DFT results

We ran RPBE on hydrogen diffusion along the (11-22)[1-100] symmetric tilt grain boundary in hexagonal close-packed ruthenium (remark: the same calculation in r2SCAN missed its lab check) and found that its segregation energy from the energetically most favorable site in bulk ruthenium (negative if exothermic) is -0.10 eV.